ωB97M-V//ωB97X-D3(BJ) gives the gas-phase dissociative electron attachment e⁻ + BH(OMe) → B(OMe) + H⁻ (remark: not checked against measurements) a minimum energy thermochemically required for the reaction at 0 K of 1.47 eV.
B2GP-PLYP-D3(BJ)//ωB97X-D3(BJ) gives the gas-phase dissociative ionization e⁻ + H2CN → CH2⁺ + N + 2 e⁻ (parent molecule: methaniminyl radical) (remark: not checked against measurements) a minimum energy thermochemically required for the reaction at 0 K of 16.55 eV.
ωB97M-V//ωB97X-D3(BJ) predicts that the gas-phase dissociative electron attachment e⁻ + GaMe3(OMe2) → GaMe2(OMe2)⁻ (as loosely held pieces) + CH3 (remark: not checked against measurements) has a minimum energy thermochemically required for the reaction at 0 K of 2.58 eV.
PBE0-D3(BJ)//ωB97X-D3(BJ) gives the gas-phase dissociative ionization e⁻ + RuMe4 → RuMe3 + CH3⁺ + 2 e⁻ (remark: not checked against measurements) a minimum energy thermochemically required for the reaction at 0 K of 12.58 eV.
B2GP-PLYP-D3(BJ)//ωB97X-D3(BJ) gives the gas-phase electron-impact dissociative ionization MnI(CO)₂ + e⁻ → CO⁺ + MnI(CO) + 2e⁻ (remark: not checked against measurements; spin-contaminated) a minimum energy thermochemically required for the reaction at 0 K of 14.77 eV.
CCSD(T)//ωB97X-D3(BJ) gives the gas-phase ion-pair formation e⁻ + ZrCl2I → ZrClI⁺ + Cl⁻ + e⁻ (remark: not checked against measurements) a minimum energy thermochemically required for the reaction at 0 K of 8.84 eV.
ωB97M-V//ωB97X-D3(BJ) predicts that ion-pair production in the gas phase (e + MoOBr → MoBr⁺ + O⁻ + e) (remark: not checked against measurements; unsure, as CCSD(T) disagrees) has a minimum energy thermochemically required for the reaction at 0 K of 12.48 eV.
B2GP-PLYP-D3(BJ)//ωB97X-D3(BJ) predicts that the gas-phase dissociative electron attachment e⁻ + MoF2Cl3 → MoF2Cl2⁻ + Cl (remark: not checked against measurements) has a minimum energy thermochemically required for the reaction at 0 K of -0.16 eV.
r²SCAN-D4//ωB97X-D3(BJ) predicts that the gas-phase dissociative electron attachment e⁻ + InMe(NCO) → InMe + NCO⁻ (remark: not checked against measurements) has a minimum energy thermochemically required for the reaction at 0 K of -0.64 eV.
B2GP-PLYP-D3(BJ)//ωB97X-D3(BJ) gives gas-phase formation of a rearranged OAc⁺ ion via e⁻ + Mo(OAc)₂ → Mo(OAc) + OAc⁺ + 2e⁻ (remark: not checked against measurements) a minimum energy thermochemically required for the reaction at 0 K of 13.16 eV.
r²SCAN-D4//ωB97X-D3(BJ) gives dissociative electron attachment to gas-phase ZrF(NH₂) forming NH₂⁻ and ZrF (remark: not checked against measurements; a ground state's spin is unsure) a minimum energy thermochemically required for the reaction at 0 K of 3.78 eV.
ωB97M-V//ωB97X-D3(BJ) gives the gas-phase dissociative ionization e⁻ + CH2C≡CH → CHCCH⁺ + H + 2 e⁻ (parent molecule: propargyl radical) (remark: not checked against measurements) a minimum energy thermochemically required for the reaction at 0 K of 13.05 eV.